DFT results

Within DFT (PBEsol), the (010) facet of orthorhombic ordered Ga$_{0.5}$Al$_{0.5}$N (Pmc2$_1$, orthorhombic) (slab thickness = 16.5 Å) is found to have a CBM depth below vacuum of 3.62 eV.
Within DFT-LDA, the (11$\bar{2}$0) facet of trigonal SnGe$_2$SeTe$_2$ (P3m1, trigonal) (slab thickness = 4.1 Å) is found to have a CBM depth below vacuum of 4.18 eV.
Within PBEsol+D3(BJ), the (001) surface of CsBaI3 (Pnma) (10.1 Å film) is found to have a CBM depth below vacuum of 1.86 eV.
The (100) facet of orthorhombic ScIn$_2$N$_3$ (Cmc2$_1$, orthorhombic) (slab thickness = 16.0 Å) was studied in HSEsol, where its CBM depth below vacuum equals 4.04 eV.